Calculated properties

formula & symmetry & case & functional & computed band gap [eV] \\
\hline
cubic PdSbF₆ (001) & Fm-3m, no. 225 & 8.3 Å thick film & HISS & 0.00 \\